Calculated properties

When a surface Ir atom (bonded to 9 Ir, and to S of the adsorbate; 1.1 Å below the adsorbate-free surface's top heavy atom) beside reacted SF4 (split into F2OS (with O from the slab, on Ir) and 2 × F (on Ir)) on Ir(111) slab with a p(2×2) array of O adatoms in threefold fcc positions (¼ monolayer) (coverage 0.98 per nm²) is calculated with r2SCAN+rVV10 (remark: other products may be lower), the shortest Ir–Ir bond length is 2.69 angstrom, the longest Ir–Ir bond is 2.82 angstrom and the Ir–S bond length to the adsorbate is 2.19 angstrom.
When a-In-Ga-Zn-O (In:Ga:Zn = 3:1:2) containing an O_i defect (charge 0, as a peroxide ion, with O bonded to Zn at 2.16 Å, In at 2.21 Å, In at 2.40 Å, and O bonded to In at 2.12 Å, In at 2.25 Å) is calculated with r2SCAN (remark: a learned potential made the glass), the interatomic distance in the O–O bond is 1.478 angstrom, the highest harmonic wavenumber of the defect with the host atoms frozen is 873 cm-1 and the average net Bader charge on that O is -0.70 e.